Simulation summary

According to HSE06@PBE, a sheet of 4H-SnS2 (P63mc) (1 layer) has a conduction band minimum below the vacuum level of 4.9 eV. Experiment gives SnS2 (P-3m1) an electron affinity of 4.16 eV (single crystal, 300 K, slight surface contamination, possible band bending, XPS and IPES).
According to PBEsol, the (100) surface of tin silicide SnSi$_2$ (I4$_1$/amd, no. 141) (H-capped slab of thickness 8.2 Å) has a conduction band minimum below the vacuum level of 3.7 eV.